Calculated properties

Q: What does DFT (PBEsol) give for a substitutional selenium impurity at the tellurium site (SeTe) in a sheet of Li2TeI6 (1 in 7)?
A: The substitution energy is 0.8 eV.

Task: estimate the HSE06 hybrid DFT result for the (010) surface plane of AuAlS2 (P2/c) (10.6 Å film).
Answer: ionization energy 5.9 eV

Q: What does HSE06 hybrid DFT give for Ru2Rh3CoAl6 (Fmmm) (remark: doubtful)?
A: The density of states within about 0.4 eV of the Fermi energy is 0.192 states/eV per atom.

Task: estimate the r2SCAN meta-GGA result for a substitutional lanthanum impurity at the barium site (LaBa) in K2BaBiH (P2/m) (1 in 6) (remark: doubtful).
Answer: substitution energy 1.0 eV